Simulation summary

DFT (r2SCAN) gives IrRuGeSi (P4mm, #99) ((001)-plane biaxial strain: +1%) a volume per atom of 14 Å³ per atom.

hybrid DFT (HSE06) gives ordered Sn0.25Si0.75O2 (Pmm2, #25) a calculated band gap E_g of 5.0 eV.